* ordered Mg₀.₅Zn₀.₅O in R-3m, biaxially strained by -0.8% in the (0001) plane: DFT-PBE softest optical mode frequency at q = 0 (negative if unstable) 154.8 1/cm, average high-frequency dielectric constant 4.036, directionally averaged long-wavelength refractive index 2.009, n_e − n_o -0.007
* Pb1 S2 in P4₂/nmc: PBE+D3(BJ) softest optical mode frequency at q = 0 (negative if unstable) -29.93 1/cm
* Na2TaNbO6 in P4/mmm: DFT (LDA) softest optical mode frequency at q = 0 (negative if unstable) -145.3 1/cm
* Hf2ZrS6 in C2/m: PBE+D3(BJ) softest optical mode frequency at q = 0 (negative if unstable) 54.94 1/cm